Computed values

Q: What does r2SCAN+rVV10 give for 3-atom In cluster supported on α-cristobalite SiO₂(101) with a single-silanol density of 4.9 nm⁻² (lowest-energy isomer identified, without surface reaction) (remark: this method missed its lab check; may include a change of the surface itself)?
A: The binding energy per atom against isolated adatoms (positive if bound) is 0.59 eV, the energy to detach one atom as an isolated adatom is 0.97 eV and the binding energy per atom against free atoms (positive if bound) is 1.27 eV.

Q: What does GGA-PBEsol give for 2-atom Ni cluster on H-passivated Si(111) with one H per surface Si atom (lowest-energy motif found, surface reactions not excluded) (remark: the same calculation in r2SCAN+rVV10 missed its lab check; an atom lies within the surface; includes the cost of raising sunken adatoms to the surface; it reacts with the surface, and a lower structure may well be missing)?
A: The binding energy per atom against isolated adatoms (positive if bound) is -0.17 eV.

Task: estimate the r2SCAN+rVV10 result for a 3-atom Rh cluster on TiN(111), with a full layer of F in the places of the next N (lowest form found, including any reaction with the surface) (remark: this method missed its lab check; it reacts with the surface, and a lower structure may well be missing; an idealized termination).
Answer: binding energy per atom against isolated adatoms (positive if bound) 1.27 eV, energy per atom relative to the bulk metal 2.14 eV and binding energy per atom against free atoms (positive if bound) 3.65 eV

Q: What does GGA-PBEsol give for Ag_4/m-HfO₂(1̄11) (clean surface) (lowest-energy isomer identified, without surface reaction) (remark: the same calculation in r2SCAN+rVV10 missed its lab check)?
A: The binding energy per atom against isolated adatoms (positive if bound) is 1.11 eV, the energy to detach one atom as an isolated adatom is 1.69 eV, the energy per atom relative to the bulk metal is 1.21 eV, the binding energy per atom against free atoms (positive if bound) is 1.88 eV and the energy to split into adsorbed clusters of 2 and 2 atoms is 0.66 eV.

Q: What does r2SCAN+rVV10 give for Ti_4 cluster adsorbed on Ir(111) (lowest-energy isomer identified, without surface reaction) (remark: this method missed its lab check)?
A: The binding energy per atom against isolated adatoms (positive if bound) is -0.41 eV, the energy to detach one atom as an isolated adatom is -0.70 eV, the energy per atom relative to the bulk metal is -1.14 eV, the binding energy per atom against free atoms (positive if bound) is 6.02 eV and the energy to split into adsorbed clusters of 2 and 2 atoms is -0.72 eV.

Q: What does RPBE give for a 3-atom Ag cluster on Pt(111) (lowest form found, unreacted with the surface) (remark: the same calculation in r2SCAN+rVV10 missed its lab check)?
A: The binding energy per atom against isolated adatoms (positive if bound) is 0.01 eV, the energy to detach one atom as an isolated adatom is 0.06 eV, the energy per atom relative to the bulk metal is -0.11 eV and the binding energy per atom against free atoms (positive if bound) is 2.12 eV.

Task: estimate the RPBE result for Ti2 cluster adsorbed on the bare (100) surface of distorted cubic TaN (lowest-energy isomer identified, without surface reaction) (remark: the same calculation in r2SCAN+rVV10 missed its lab check; rests on an intact structure that is metastable against reacting with the surface; a soft, vacancy-free slab, unlike the real crystal).
Answer: binding energy per atom against isolated adatoms (positive if bound) 0.56 eV, energy to detach one atom as an isolated adatom 1.11 eV, energy per atom relative to the bulk metal 1.07 eV and binding energy per atom against free atoms (positive if bound) 3.74 eV

Task: estimate the r2SCAN+rVV10 result for a cluster of 2 Ru atoms on a WS₂ monolayer (lowest-energy isomer identified, without surface reaction) (remark: this method missed its lab check; rests on an intact structure that is metastable against reacting with the surface).
Answer: binding energy per atom against isolated adatoms (positive if bound) 0.37 eV, energy to detach one atom as an isolated adatom 0.73 eV, energy per atom relative to the bulk metal 3.78 eV and binding energy per atom against free atoms (positive if bound) 2.89 eV